Within PBEsol, Al$_4$ZrTi$_2$O$_{12}$ (R$\bar{3}$) (+3% strain along the [11$\bar{2}$0] axis, no transverse cell relaxation) is found to have a strain energy per atom of 10.16 meV per atom and a longitudinal stress in uniaxial tension (+) or compression (−) of 10.96 GPa.

Within PBEsol+D3, 3R-CuInO$_2$ (shear strain of +1.12% between the [0001] and [11$\bar{2}$0] directions) is found to have a strain energy per atom of 0.050 meV per atom and a tangential stress of 0.108 GPa.